First-principles data

When an O atom (bonded to 1 In, 1 Ga and 2 Zn; 2.87 Å from the defect) at an O vacancy holding one H (charge -1; as H on metal; the missing O was bonded to 1 In, 1 Ga and 2 Zn; nearest metals Ga at 1.9 Å, Zn at 2.1 Å, In at 2.3 Å, Ga at 2.4 Å and Zn at 2.5 Å) in amorphous InGaZnO4 cooled from the melt at 270 K/ps is calculated with DFT-r2SCAN (remark: not checked against measurements; a learned potential made the glass; metals trap two of the electrons, and in HSE06 such forms are almost never as stable as charge +1; without the cell's charged background, about 0.2 eV higher per unit of positive charge; with the core hole its sign may differ), the ΔEB(O 1s, initial state) with respect to the pristine-film O average is 0.32 eV and the O 1s BE shift (initial state only, same atom, defective minus pristine) is 0.01 eV.